{"compound": "bond scission of adsorbed CHCCHCHCCH that gives CHCCHCHCC* and H* on ruthenium (10-11)", "method": "r2SCAN+rVV10//rev-vdW-DF2", "remark": "the same calculation in rev-vdW-DF2 missed its lab check", "activation energy from the adsorbed reactant [eV]": 0.64, "energy of the activated complex relative to the reactant in the gas phase [eV]": -6.85}
{"compound": "bond scission of adsorbed MoCl₂ that gives MoCl* and Cl* on molybdenum (111)", "method": "RPBE//rev-vdW-DF2", "activation energy from the adsorbed reactant [eV]": 0.34}
{"compound": "the reaction CH3O* → CH3* + O* on Al-terminated RuAl(100)", "method": "r2SCAN+rVV10//rev-vdW-DF2", "remark": "the same calculation in rev-vdW-DF2 missed its lab check", "activation energy from the adsorbed reactant [eV]": 1.79}
{"compound": "bond scission of adsorbed PFO that gives PF* and O* on rhodium (211)", "method": "r2SCAN+rVV10//rev-vdW-DF2", "remark": "the same calculation in rev-vdW-DF2 missed its lab check; the barrier may be too low, as DFT didn't follow the whole path; the slab's lower magnetic state isn't used", "activation energy from the adsorbed reactant [eV]": 0.84}